{"formula": "hexagonal Co₂PdNi intermetallic", "sg": "P-6m2, no. 187", "case": "(11-20) surface plane, 5.1 Å film", "xc": "PBEsol", "net spin moment [μB/atom]": 1.14}
{"formula": "rhombohedral Mo₇Cr intermetallic", "sg": "R-3m, no. 166", "case": "copper dopant on a chromium site (Cu_Cr), 1 in 4", "xc": "HSE03", "density of electronic states g(E) within roughly 0.4 eV on either side of the Fermi level [states/eV per atom]": 0.514}
{"formula": "cubic Ti₆CSb₂", "sg": "Fm-3m, no. 225", "case": "(111) surface plane, 9.6 Å film", "xc": "HSE06", "remark": "doubtful: it includes the strain energy of another functional's geometry", "γ_surf [J/m^2]": 1.48}
{"formula": "orthorhombic rubidium lead bromide (RbPb₂Br₅)", "sg": "Fmmm, no. 69", "case": "indium dopant on a lead site (In_Pb), 1 in 8", "xc": "r2SCAN", "total magnetic moment per cell [Bohr magnetons]": 1, "largest single-site spin moment (m_max) [Bohr magnetons]": 0.345}
{"formula": "monoclinic cadmium zinc mercury sulfide (Cd₄ZnHgS₆)", "sg": "Cm, no. 8", "xc": "r2SCAN", "heat of formation [eV/atom]": -0.72}
{"formula": "tetragonal MgSrBaS₂I₂", "sg": "I4mm, no. 107", "xc": "N12", "directionally averaged hole effective mass (harmonic mean) [m₀]": 0.847, "Hill shear modulus [GPa]": 17.46, "modulus of elasticity (Hill average) [GPa]": 44.39, "highest zone-center phonon frequency of the computed cell [cm-1]": 358.9, "excess enthalpy over a mechanical mixture of I4/mmm Ba₂MgS₂I₂ and I4/mmm Sr₂MgS₂I₂ [meV atom⁻¹]": 0.881, "Poisson's ratio (Hill)": 0.272}
{"formula": "trigonal FrAsTeO₆", "sg": "P312, no. 149", "xc": "DD-r2SCANH", "calculated widest band gap in the vicinity of the Fermi level [eV]": 6.404, "calculated gap between the highest occupied and lowest unoccupied levels [eV]": 6.404}
{"formula": "monoclinic LaCoAl intermetallic", "sg": "P2₁/c, no. 14", "case": "(001) surface plane, 10.1 Å film", "xc": "HSE12", "calculated VBM–CBM gap [eV]": 0.00}